Task: estimate the mBEEF result for orthorhombic MnCo4Al2Cd (Pmmm) (cell parameters taken from MnCo4Al2In).
Answer: magnetization M 0.87 Bohr magnetons per atom

Task: estimate the MS0 result for orthorhombic La2YMn4Sn4 (Immm) (remark: not the ground state).
Answer: magnetization M 1.44 Bohr magnetons per atom

Q: What does GGA-PBEsol give for tetragonal Fe5BGe2 (I4/mcm) (+3% biaxial (100) strain at constant perpendicular cell length)?
A: The magnetization M is 1.22 Bohr magnetons per atom.

Task: estimate the GGA-PBEsol result for tetragonal CrPd2Rh (P4/mmm) (cell parameters taken from CrNi2Rh).
Answer: magnetization M 0.44 Bohr magnetons per atom

Task: estimate the GGA-PBEsol result for hexagonal VNiBi (P6_3/mmc) (remark: not the ground state).
Answer: magnetization M 0.42 Bohr magnetons per atom

Task: estimate the rMS-RPBEl result for rhombohedral iron platinum (R-3m).
Answer: magnetization M 1.64 Bohr magnetons per atom
When FePt (L1_0, P4/mmm) is measured, the saturation moment per atom is 1.7 μB (approximate value, magnetometry).

Task: estimate the r²SCAN result for MnPd2Li (Fm-3m) (on the lattice of MnPd2Ga).
Answer: magnetization M 1.17 Bohr magnetons per atom

Q: What does DFT-LDA give for triclinic NiTa2Cl12 (P-1) (-3.6% [100] uniaxial strain)?
A: The magnetization M is 0.13 Bohr magnetons per atom.

Task: estimate the GGA-PBEsol result for tetragonal CoPd4Ga5 (P4/mmm).
Answer: magnetization M 0.07 Bohr magnetons per atom

Task: estimate the r²SCAN result for stannite-type CuMn2InSe4 (I-42m).
Answer: magnetization M 0.00 Bohr magnetons per atom

Q: What does MS-PBEl give for monoclinic MgVO2 (C2/m)?
A: The magnetization M is 0.00 Bohr magnetons per atom.

Q: What does r²SCAN give for triclinic Lu4Sc2IrO12 (P1)?
A: The magnetization M is 0.16 Bohr magnetons per atom.